Calculated properties

1. Cu2SnS3 in Imm2: MACE-MPA-0 (machine-learned potential) lowest zone-center optical phonon frequency (negative if imaginary) 69.02 1/cm
2. PbMoF6 in R-3m, #166, with the lattice vectors of BaMoF6: r²SCAN spin polarisation near the Fermi level 100 %, largest on-site spin moment 1.320 μB
3. CsCl-type TiRu: PBEsol+SOC N(E) within ~0.2 eV of EF 0.253 states/eV per atom
4. GeSi6C in R3m, #160, under 15 GPa: DFT-LDA volume 15.8 Å3/atom
5. SbCrO3 in R3c, #161: PBEsol+SOC largest on-site spin moment 2.629 μB, magnitude of the largest atomic orbital magnetic moment 0.034 μB
6. alpha-Ti in P63/mmc, -1% uniaxial strain along [11-20]: r²SCAN (remark: without LO-TO splitting) highest-frequency Γ mode without LO–TO splitting 169 1/cm
7. ZnPbSn2P3Sb in P1, -0.5% biaxial strain in the (100) plane: r²SCAN energy difference ΔE with respect to the unstrained lattice 0.191 meV/atom, average in-plane stress (tensile positive) -0.226 GPa
8. ZnLaPt2Al2 in P-3m1, #164: HSE (remark: without LO-TO splitting) highest-frequency Γ mode without LO–TO splitting 315 1/cm